PET-OMat-S (machine-learned potential) gives tetragonal InBAl2Sb4 [I-4] a shear modulus (Hill average) of 29.20 GPa, a Young's modulus (Hill average) of 74.14 GPa, an elastic constant C11 of 81.19 GPa, an elastic constant C12 of 38.84 GPa, an elastic constant C13 of 40.53 GPa and an elastic constant C33 of 79.95 GPa. PET-OMat-S (machine-learned potential) gives SnPb2SiO8 [C2/m] a shear modulus (Hill average) of 76.48 GPa, a Young's modulus (Hill average) of 196.1 GPa, a Poisson's ratio (Hill average) of 0.282, a longitudinal speed of sound in a polycrystal of 5.707 km/s, a transverse speed of sound in a polycrystal of 3.145 km/s and an elastic Debye temperature of 451.6 K. SevenNet-l3i5 (machine-learned potential) predicts that cubic YAg4Al [F-43m] has a shear modulus (Hill average) of 21.16 GPa, a Young's modulus (Hill average) of 58.15 GPa, an elastic constant C11 of 97.68 GPa, an elastic constant C12 of 66.54 GPa, an elastic constant C44 of 25.99 GPa and a Poisson's ratio (Hill average) of 0.374. PET-OMat-S (machine-learned potential) gives Pt5Ge [C2/m] a shear modulus (Hill average) of 35.29 GPa, a Young's modulus (Hill average) of 100.3 GPa, a Poisson's ratio (Hill average) of 0.421, a longitudinal speed of sound in a polycrystal of 3.737 km/s, a transverse speed of sound in a polycrystal of 1.380 km/s and an elastic Debye temperature of 186.5 K.